First-principles data

| Compound | Space group | System | Functional | ΔEf [eV] |
|---|---|---|---|---|
| ordered MgHf₀.₅Ti₀.₅O₃ | R3, no. 146 | neutral vacant O site, oxygen chemical potential at its upper limit | r2SCAN+U | 6.87 |
| Li₄Cd₂P₂Se | P3̄m1, no. 164 | neutral vacant Se site, selenium chemical potential at its upper limit | r2SCAN | 4.99 |
| cubic ZnSe | - | neutral vacant Zn site, zinc chemical potential at its upper limit | r2SCAN+rVV10 | 3.67 |
| RbB₄CN₃ | P6̄2m, no. 189 | neutral vacant N site, nitrogen chemical potential at its upper limit | r2SCAN | 6.82 |
| Sr₆GeAsN₂ | Pmn2₁, no. 31 | neutral vacant N site, nitrogen chemical potential at its upper limit | r2SCAN | 0.15 |
| Ba3BN3 | P4/mmm | neutral N vacancy, N-rich | r2SCAN | 1.66 |
| CdSiO₃ | P1̄, no. 2 | neutral vacant O site, oxygen chemical potential at its upper limit | r2SCAN | 4.54 |
| Cd₂GeTe₄ | I4̄, no. 82 | neutral vacant Ge site, germanium chemical potential at its upper limit | r2SCAN+rVV10 | 2.05 |
| AuVO4 | C2/c | neutral O vacancy, O-rich | r2SCAN | 2.52 |
| Pt2In3 | P-3m1 | neutral Pt vacancy, Pt-rich | r2SCAN | 0.20 |
| NaBiSe2 | R-3m | neutral Bi vacancy, Bi-rich | r2SCAN+rVV10 | 3.79 |
| NaSr₃GaAs₂Te₂ | P2₁/c, no. 14 | neutral vacant Te site, tellurium chemical potential at its upper limit | r2SCAN+rVV10 | 4.47 |
| Er₂RhSi₂B | Fddd, no. 70 | neutral vacant Er site, erbium chemical potential at its upper limit | r2SCAN+rVV10 | 4.47 |
| SrLaTiN₃ | C2/c, no. 15 | neutral vacant N site, nitrogen chemical potential at its upper limit | r2SCAN | 4.01 |
| Na₁₂BiNb₃O₁₆ | R3m, no. 160 | neutral vacant O site, oxygen chemical potential at its upper limit | r2SCAN | 2.41 |
| YCu₃Ti₄O₁₂ | Im3̄, no. 204 | neutral vacant O site, oxygen chemical potential at its upper limit | r2SCAN | 4.11 |
| KNaB2Te2O10 | Pna21 | neutral O vacancy, O-rich | r2SCAN | 2.01 |
| spinel Lu₂CdSe₄ | - | neutral vacant Se site, selenium chemical potential at its upper limit | r2SCAN+rVV10 | 3.66 |
| KCu₃Ge₄Si₃S₁₂ | P4̄3n, no. 218 | neutral vacant Ge site, germanium chemical potential at its upper limit | r2SCAN+rVV10 | 1.99 |
| AsTe₃ | R3̄m, no. 166 | neutral vacant As site, arsenic chemical potential at its upper limit | r2SCAN+rVV10 | -0.20 |
| Ba₂CdTe₃ | Pnma, no. 62 | neutral vacant Te site, tellurium chemical potential at its upper limit | r2SCAN+rVV10 | 2.59 |
| LiMg₂Al₂PTe₄ | P2₁, no. 4 | neutral vacant Mg site, magnesium chemical potential at its upper limit | r2SCAN | 3.94 |
| Co₂Pt₃ | I4/mmm, no. 139 | neutral vacant Pt site, platinum chemical potential at its upper limit | r2SCAN | 1.66 |
| K₃Au₄Te₄ | P6₃/mmc, no. 194 | neutral vacant K site, potassium chemical potential at its upper limit | r2SCAN | 2.84 |